According to DD-PBE0 on HSE06 geometries, interstitial Pt (Pt<sub>i</sub>) in GaN (charge +1, spin 1/2, about C1 symmetry, nucleus: Pt with 3 N at 1.95 to 2.45 Å and 5 Ga at 2.23 to 2.67 Å, part of the defect and with the most spin) (remark: transition-metal guests' couplings missed their lab check; much of the isotropic part may be the PAW potential's error; the orbital term is left out, and may be large) has an A<sub>iso</sub>(¹⁹⁵Pt) of -507 MHz.
According to DD-PBE0 on HSE06 geometries, a substitutional Pt dopant (Pt<sub>C</sub>) in diamond (C) (charge -1, spin 3/2, about Td symmetry, nucleus: Pt with 4 C at 1.88 Å, part of the defect and with the most spin) (remark: transition-metal guests' couplings missed their lab check; much of the isotropic part may be the PAW potential's error; the orbital term is left out, and may be large) has an A<sub>iso</sub>(¹⁹⁵Pt) of -553 MHz.